{"compound": "HfCoAl5", "space_group": "P4/mmm", "method": "rSCAN", "D(E) averaged from about 0.4 eV below to about 0.4 eV above EF [states/eV per atom]": 0.313}
{"compound": "Zr2PbBaO6", "space_group": "Cm, No. 8", "system": "neutral Cu in an interstitial position, 30-atom cell, chemical potentials of the pure elements", "method": "HSE", "remark": "doubtful: it includes the strain energy of another functional's geometry", "defect formation enthalpy ΔHf [eV]": 3.0}
{"compound": "MgZn3S3Se", "space_group": "P3m1", "system": "(11-20) surface, 5.8 Å film", "method": "LDA", "CBM depth below vacuum [eV]": 3.9}
{"compound": "Cs2CuAuCl2Br4", "space_group": "I4/mmm", "method": "SCAN+rVV10", "calculated minimum direct band gap [eV]": 0.911}
{"compound": "AlCuPt2", "space_group": "P4/mmm, No. 123", "system": "Co incorporated on the Cu sublattice, site fraction 1/8", "method": "GGA-PBEsol", "D(E) averaged from about 0.4 eV below to about 0.4 eV above EF [states/eV per atom]": 0.351, "degree of spin polarisation around EF [%]": -31.36, "total magnetic moment per cell [μ_B]": 1.502, "highest spin magnetic moment among all atomic sites [μ_B]": 1.460}
{"compound": "CrAuTe2(11-20) slab", "space_group": "R-3m, No. 166", "system": "film 3.9 angstroms in thickness", "method": "HSE12s", "calculated band-gap energy [eV]": 0.0}
{"compound": "In2Sc3Mg", "system": "(10-10)-oriented slab, approximately 9 Å thick, {211} in cubic notation, with aluminum replacing the outermost indium", "method": "r²SCAN", "work function Φ [eV]": 3.6}
{"compound": "Fe3NbLi4O12", "space_group": "P2, No. 3", "system": "neutral Fe vacancy (site 3 of 3), 40-site supercell", "method": "LDA+U", "remark": "not the ground state", "total magnetic moment per cell [μ_B]": 10, "highest spin magnetic moment among all atomic sites [μ_B]": 2.827}
{"compound": "Fe2Cs6O5", "space_group": "Cm, No. 8", "system": "Cr incorporated on the Fe sublattice (site 1 of 2), site fraction 1/4", "method": "rev-vdW-DF2+U", "total magnetic moment per cell [μ_B]": 2, "highest spin magnetic moment among all atomic sites [μ_B]": 3.582}
{"compound": "AlTl2F5", "space_group": "Cmcm, No. 63", "system": "Zn incorporated on the Tl sublattice, site fraction 1/8", "method": "DD-r2SCANH", "remark": "doubtful", "calculated maximum bandgap in the neighbourhood of the Fermi energy [eV]": 3.872}
{"compound": "InCu2AuS4", "space_group": "I-42m, No. 121", "system": "neutral Au vacancy, 32-atom cell, chemical potentials of the pure elements", "method": "GGA-PBEsol", "defect formation enthalpy ΔHf [eV]": 0.9}
{"compound": "CuMgPI", "space_group": "Pmm2, No. 25", "method": "GGA-PBEsol", "formation enthalpy [eV per atom]": -0.3}
{"compound": "Al8Hf3Sc", "space_group": "P3m1, No. 156", "system": "neutral Sc on the Hf site (next to 12 Al, 3 Hf and 1 Sc), 36-atom cell, chemical potentials of the pure elements", "method": "GGA-PBEsol", "defect formation enthalpy ΔHf [eV]": 0.0}
{"compound": "Al4MoTi", "space_group": "I-4m2, No. 119", "method": "r²SCAN", "a-axis length [Å]": 3.899, "length of lattice vector c [Å]": 24.12}
{"compound": "Ti3Fe8Pt", "space_group": "P3m1", "system": "neutral Ti vacancy (next to 12 Fe, 3 Pt and 1 Ti), 36-atom cell, from the pure elements", "method": "SevenNet-0 (machine-learned potential)", "defect formation enthalpy ΔHf [eV]": 3.0}
{"compound": "Co4CaSrB4", "space_group": "F222, No. 22", "method": "SCAN+rVV10", "D(E) averaged from about 0.4 eV below to about 0.4 eV above EF [states/eV per atom]": 0.283}
{"compound": "As2SO2", "space_group": "C2, No. 5", "method": "r2SCAN+D3(BJ)", "formation enthalpy [eV per atom]": -0.8}
{"compound": "Zn2MoHf2(100) slab", "space_group": "Cmmm, No. 65", "system": "film 5.4 angstroms in thickness", "method": "r²SCAN", "D(E) averaged from about 0.2 eV below to about 0.2 eV above EF [states/eV per atom]": 0.915}
{"compound": "LaCo2GeN", "space_group": "Cmcm", "method": "HSE", "remark": "doubtful: the cell isn't fully relaxed", "cell volume per atom [Å³/atom]": 15}
{"compound": "LaAu2GaSi", "space_group": "P4/nmm", "method": "PET-MAD-S 1.6 (machine-learned potential)", "bulk modulus B [GPa]": 102}
{"compound": "InAsS3", "system": "Ti incorporated on the As sublattice in a sheet, site fraction 1/4", "method": "HSEsol", "remark": "doubtful", "CBM depth below vacuum [eV]": 4.9}
{"compound": "BiAuSr", "space_group": "P63mc, No. 186", "system": "neutral Au vacancy, 24-site supercell", "method": "LDA", "calculated HOMO-LUMO gap [eV]": 0.000}
{"compound": "V2W", "space_group": "P63/mmc", "system": "(10-10) surface, 8.5 Å film", "method": "r2SCAN+SOC", "surface energy per unit area [J/m²]": 3.1}
{"compound": "BiLaTe", "space_group": "Pnma, No. 62", "method": "PET-OMAD-S (machine-learned potential)", "formation enthalpy [eV per atom]": -1.1}
{"compound": "Cd3Zn5S4Se4", "space_group": "P3m1", "system": "neutral Se-on-S antisite (site 1 of 4), 48-atom cell, from the pure elements", "method": "r²SCAN", "defect formation enthalpy ΔHf [eV]": 0.1}
{"compound": "Au3Cu", "space_group": "Pmmn", "system": "(100) surface, 11.6 Å film", "method": "HSE12s", "remark": "doubtful: it includes the strain energy of another functional's geometry", "surface energy per unit area [J/m²]": 0.8}
{"compound": "Zr3NbAl2C2", "space_group": "P3m1", "system": "(11-20) surface, 4.8 Å film", "method": "HSE", "D(E) averaged from about 0.2 eV below to about 0.2 eV above EF [states/eV per atom]": 0.417}
{"compound": "IrB", "space_group": "Pnma", "system": "(100) surface, 11.5 Å film", "method": "GGA-PBEsol", "mean NN distance [Å]": 2.087, "vertical distance between the film's topmost and bottommost nuclei [Å]": 10.02, "minimum atomic pair distance r_min [Å]": 2.037}
{"compound": "MgCd2SSe2", "space_group": "Imm2", "system": "Bi substituting for Se, 1 in 10", "method": "AM05", "remark": "doubtful: it includes the strain energy of another functional's geometry", "substitution energy [eV]": 2.9}
{"compound": "lithium aluminum diselenide (LiAlSe2)", "space_group": "I-42d, No. 122", "system": "neutral Al vacancy, 32-site supercell", "method": "GGA-PBEsol", "total magnetic moment per cell [μ_B]": 1, "highest spin magnetic moment among all atomic sites [μ_B]": 0.192}
{"compound": "InAgZr2(110) slab", "space_group": "P4/mmm, No. 123", "system": "film 4.4 angstroms in thickness", "method": "vdW-DF-C09", "remark": "doubtful: it includes the strain energy of another functional's geometry", "surface energy per unit area [J/m²]": 1.8}
{"compound": "ZnCaBa", "space_group": "P4/nmm, No. 129", "method": "HSEsol", "calculated band-gap energy [eV]": 0.0}